DFT results

Sc$_{3}$As$_{2}$ (No. 62) was studied in DFT (r2SCAN), where its avg. on-site spring constant k of Sc equals 113 N/m and its avg. on-site spring constant k of As equals 133 N/m. Within DFT (r2SCAN), NaGe3P3 (Pmc21) is found to have an avg. on-site spring constant k of Na of 26 N/m, an avg. on-site spring constant k of Ge of 182 N/m and an avg. on-site spring constant k of P of 169 N/m. GaInSiF$_{6}$ (No. 156) was studied in DFT (r2SCAN), where its avg. on-site spring constant k of In equals 23 N/m, its avg. on-site spring constant k of Ga equals 31 N/m, its avg. on-site spring constant k of Si equals 587 N/m and its avg. on-site spring constant k of F equals 159 N/m. HfC$_{2}$N$_{4}$ (No. 60) was studied in DFT (r2SCAN), where its avg. on-site spring constant k of Hf equals 328 N/m, its avg. on-site spring constant k of C equals 917 N/m and its avg. on-site spring constant k of N equals 546 N/m. Within DFT (r2SCAN), Rh$_{2}$O$_{3}$ (No. 60) is found to have an avg. on-site spring constant k of Rh of 450 N/m and an avg. on-site spring constant k of O of 271 N/m. CuGd$_{3}$SiS$_{7}$ (No. 173) was studied in DFT (r2SCAN), where its avg. on-site spring constant k of Gd equals 114 N/m, its avg. on-site spring constant k of Cu equals 111 N/m, its avg. on-site spring constant k of Si equals 310 N/m and its avg. on-site spring constant k of S equals 140 N/m. Within r²SCAN+U, NiMg$_{2}$O$_{4}$ (No. 74) is found to have an avg. on-site spring constant k of Mg of 216 N/m, an avg. on-site spring constant k of Ni of 524 N/m and an avg. on-site spring constant k of O of 242 N/m. Within DFT (r2SCAN), CuBaF$_{5}$ (No. 71) is found to have an avg. on-site spring constant k of Ba of 72 N/m, an avg. on-site spring constant k of Cu of 527 N/m and an avg. on-site spring constant k of F of 124 N/m. GeSiTe$_{3}$ (No. 162) was studied in r²SCAN+rVV10, where its avg. on-site spring constant k of Ge equals 58 N/m, its avg. on-site spring constant k of Si equals 195 N/m and its avg. on-site spring constant k of Te equals 90 N/m. Ba$_{3}$TeSe$_{2}$ (No. 164) was studied in r²SCAN+rVV10, where its avg. on-site spring constant k of Ba equals 65 N/m, its avg. on-site spring constant k of Te equals 62 N/m and its avg. on-site spring constant k of Se equals 55 N/m. ordered RuSb$_{0.5}$As$_{1.5}$ (No. 6) was studied in DFT (r2SCAN), where its avg. on-site spring constant k of Ru equals 259 N/m, its avg. on-site spring constant k of Sb equals 223 N/m and its avg. on-site spring constant k of As equals 189 N/m. Within r²SCAN+U, quadruple perovskite CaCu3Mn4O12 (Im-3) is found to have an avg. on-site spring constant k of Ca of 119 N/m, an avg. on-site spring constant k of Cu of 231 N/m, an avg. on-site spring constant k of Mn of 384 N/m and an avg. on-site spring constant k of O of 221 N/m.